Crystal & Space group & Case & Theory & Remark & Result \\
\hline
MnMgO$_{2}$ & C2/m & - & PBEsol+DMFT & - & maximum long-time d-shell magnetic moment in the paramagnetic phase 4.845 μ_B; instantaneous d-shell moment (maximum over sites) 4.861 μ_B \\
Ga$_{3}$Ni$_{4}$Hf & P4/mmm & - & PBEsol+DMFT & - & maximum long-time d-shell magnetic moment in the paramagnetic phase 0.045 μ_B; instantaneous d-shell moment (maximum over sites) 0.994 μ_B; mass enhancement m*/m 1.210 \\
NiPtLi12 & P2/m & - & PBEsol+DMFT & - & maximum long-time d-shell magnetic moment in the paramagnetic phase 0.079 μ_B; instantaneous d-shell moment (maximum over sites) 0.872 μ_B; mass enhancement m*/m 1.072 \\
Ni$_{9}$Pt$_{2}$Mn & P-3m1 & - & PBEsol+DMFT & - & maximum long-time d-shell magnetic moment in the paramagnetic phase 3.754 μ_B; instantaneous d-shell moment (maximum over sites) 3.874 μ_B \\
SrRuCoAs2 & I-4m2 & - & PBEsol+DMFT & - & maximum long-time d-shell magnetic moment in the paramagnetic phase 0.115 μ_B; instantaneous d-shell moment (maximum over sites) 1.466 μ_B \\
ZrTi2Te6 & P-31m & - & PBEsol+DMFT & - & maximum long-time d-shell magnetic moment in the paramagnetic phase 0.120 μ_B; instantaneous d-shell moment (maximum over sites) 1.532 μ_B; mass enhancement m*/m 1.117 \\
NiCo (0001) & R-3m & 8.0 Å film & PBEsol+DMFT & - & maximum long-time d-shell magnetic moment in the paramagnetic phase 0.856 μ_B; instantaneous d-shell moment (maximum over sites) 1.627 μ_B; mass enhancement m*/m 2.646 \\
NiCa$_{6}$Sb$_{2}$ (10-10) & P-62m & 14.2 Å film & PBEsol+DMFT & - & maximum long-time d-shell magnetic moment in the paramagnetic phase 0.020 μ_B; instantaneous d-shell moment (maximum over sites) 0.874 μ_B; mass enhancement m*/m 1.022 \\
niobium(II) sulfide & P3m1 & - & PBEsol+DMFT & - & maximum long-time d-shell magnetic moment in the paramagnetic phase 0.111 μ_B; instantaneous d-shell moment (maximum over sites) 1.714 μ_B \\
Co$_{2}$Fe$_{3}$CrY$_{2}$C$_{2}$ & Fmmm & - & PBEsol+DMFT & - & maximum long-time d-shell magnetic moment in the paramagnetic phase 1.707 μ_B; instantaneous d-shell moment (maximum over sites) 2.444 μ_B \\
RuMgO$_{4}$ & Pnc2 & - & PBEsol+DMFT & - & maximum long-time d-shell magnetic moment in the paramagnetic phase 0.584 μ_B; instantaneous d-shell moment (maximum over sites) 1.783 μ_B \\
MnSnAgTe$_{3}$ & P2$_{1}$/m & - & PBEsol+DMFT & - & maximum long-time d-shell magnetic moment in the paramagnetic phase 3.748 μ_B; instantaneous d-shell moment (maximum over sites) 3.869 μ_B \\
Hf3FePt12 & P4/mmm & neutral Hf vacancy (site 1 of 2), 32-atom cell & PBEsol+DMFT & - & maximum long-time d-shell magnetic moment in the paramagnetic phase 3.093 μ_B; instantaneous d-shell moment (maximum over sites) 3.196 μ_B \\
ZnAgCr$_{4}$Se$_{8}$ & F-43m & - & PBEsol+DMFT & - & maximum long-time d-shell magnetic moment in the paramagnetic phase 3.230 μ_B; instantaneous d-shell moment (maximum over sites) 3.449 μ_B \\
Al$_{3}$GaFe$_{4}$ & Pmmm & - & PBEsol+DMFT & - & maximum long-time d-shell magnetic moment in the paramagnetic phase 0.742 μ_B; instantaneous d-shell moment (maximum over sites) 1.801 μ_B; mass enhancement m*/m 1.792 \\
GaCr$_{2}$Se$_{4}$ & Fd-3m & neutral missing Ga atom, 28-atom cell & PBEsol+DMFT & - & maximum long-time d-shell magnetic moment in the paramagnetic phase 3.289 μ_B; instantaneous d-shell moment (maximum over sites) 3.501 μ_B \\
Mn2CrGeN & I4/mcm & - & PBEsol+DMFT & - & maximum long-time d-shell magnetic moment in the paramagnetic phase 1.175 μ_B; instantaneous d-shell moment (maximum over sites) 2.268 μ_B; mass enhancement m*/m 2.675 \\
iron trigallide & P4$_{2}$/mnm & - & PBEsol+DMFT & - & maximum long-time d-shell magnetic moment in the paramagnetic phase 0.057 μ_B; instantaneous d-shell moment (maximum over sites) 1.671 μ_B \\
TaNi2Al3 & P4/mmm & (110) surface, 4.0 Å film & PBEsol+DMFT & - & maximum long-time d-shell magnetic moment in the paramagnetic phase 0.054 μ_B; instantaneous d-shell moment (maximum over sites) 0.944 μ_B; mass enhancement m*/m 1.137 \\
InVF$_{3}$ & Pm-3m & - & PBEsol+DMFT & - & maximum long-time d-shell magnetic moment in the paramagnetic phase 2.950 μ_B; instantaneous d-shell moment (maximum over sites) 2.990 μ_B \\
manganese disilicide & - & (001) film, about 15 Å thick, with Sn for the outermost Si & PBEsol+DMFT & - & maximum long-time d-shell magnetic moment in the paramagnetic phase 0.735 μ_B; instantaneous d-shell moment (maximum over sites) 1.899 μ_B; mass enhancement m*/m 2.024 \\
distrontium copper trioxide & Immm & - & PBEsol+DMFT & - & maximum long-time d-shell magnetic moment in the paramagnetic phase 0.130 μ_B; instantaneous d-shell moment (maximum over sites) 0.759 μ_B \\
NbNiAl2 & I-4m2 & - & PBEsol+DMFT & - & maximum long-time d-shell magnetic moment in the paramagnetic phase 0.192 μ_B; instantaneous d-shell moment (maximum over sites) 1.759 μ_B \\
Co$_{4}$ScSb$_{2}$ & P4$_{2}$/mnm & Lu incorporated on the Sc sublattice, 1 in 4 & PBEsol+DMFT & - & maximum long-time d-shell magnetic moment in the paramagnetic phase 0.559 μ_B; instantaneous d-shell moment (maximum over sites) 1.506 μ_B \\
Sr2FeGa3 & P63/mmc & - & PBEsol+DMFT & not the ground state & maximum long-time d-shell magnetic moment in the paramagnetic phase 1.589 μ_B; instantaneous d-shell moment (maximum over sites) 2.213 μ_B \\
FeCo5 & P4/mmm & (110) surface, 3.5 Å film & PBEsol+DMFT & - & maximum long-time d-shell magnetic moment in the paramagnetic phase 2.604 μ_B; instantaneous d-shell moment (maximum over sites) 2.807 μ_B \\
InAgAu$_{2}$Co & P3m1 & Al incorporated on the Co sublattice, 1 in 6 & PBEsol+DMFT & - & maximum long-time d-shell magnetic moment in the paramagnetic phase 1.267 μ_B; instantaneous d-shell moment (maximum over sites) 1.722 μ_B \\
Rb2VCl5Br & I4mm & - & PBEsol+DMFT & - & maximum long-time d-shell magnetic moment in the paramagnetic phase 1.079 μ_B; instantaneous d-shell moment (maximum over sites) 1.677 μ_B \\
ScMnPb & P-62m & - & PBEsol+DMFT & - & maximum long-time d-shell magnetic moment in the paramagnetic phase 3.193 μ_B; instantaneous d-shell moment (maximum over sites) 3.414 μ_B \\
rutile ruthenium oxide & - & - & PBEsol+DMFT & - & maximum long-time d-shell magnetic moment in the paramagnetic phase 0.666 μ_B; instantaneous d-shell moment (maximum over sites) 1.667 μ_B \\
Cu$_{2}$SrO$_{4}$ & I4$_{1}$/a & - & PBEsol+DMFT & - & maximum long-time d-shell magnetic moment in the paramagnetic phase 0.000 μ_B; instantaneous d-shell moment (maximum over sites) 0.834 μ_B \\
L12 Pd$_{3}$Fe & - & - & PBEsol+DMFT & - & maximum long-time d-shell magnetic moment in the paramagnetic phase 2.987 μ_B; instantaneous d-shell moment (maximum over sites) 3.098 μ_B \\